Simulation summary

1. clean copper (111) surface, reaction HfCp(NMe2)3 → C11H22HfN3* + H* (by C-H scission; HfCp(NMe2)3 = (cyclopentadienyl)tris(dimethylamido)hafnium) at a full inhibitor layer of butylamine (bound by BuNH2 → C4H10N* + ½ H2; 6.1 per nm²), 1.48 nm² periodic slab, gas held at 10 Pa: transition-state theory on optB88-vdW//r²SCAN+rVV10 (remark: not checked against measurements; a surface atom is drawn up, over an unknown barrier; from a constrained structure, not a true saddle; the final products' energy is unknown; with estimated vibrations) lg(r<sub>net</sub> / s⁻¹) per site, competing pathways excluded, T = 150 °C -42.6, lg(r<sub>net</sub> / s⁻¹) per site, competing pathways excluded, T = 250 °C -35.0, lg(r<sub>net</sub> / s⁻¹) per site, competing pathways excluded, T = 350 °C -29.7
2. wurtzite-structure GaN with 33.3% of its cation sites occupied by In, zero stress, one Ga<sub>32</sub>In<sub>16</sub>N<sub>48</sub> special quasirandom structure (SQS): DFT-PBEsol (remark: the same calculation in HSE06 missed its lab check) calculated band gap E<sub>g</sub> (counting any defect levels) 0.91 eV